{"compound": "oxygen vacancy near the a-SiO2/a-InGaZnO4 interface (model 2)", "system": "0.5 Å into the amorphous SiO2 from interface 2, at a site bonded to 1 Si + 2 Zn", "method": "HSE06", "remark": "one site in one model", "spin-only total magnetic moment of the supercell, charge state +2 [Bohr magnetons]": 0.00, "shortest Zn–Zn internuclear distance across the vacancy with defect charge q = +2 [Å]": 3.52}